Simulation summary

formula & symmetry & functional & atomic volume [A^3/atom] \\
\hline
RbZnSb & P-6m2 & PET-MAD-S 1.6 (machine-learned potential) & 33.4 \\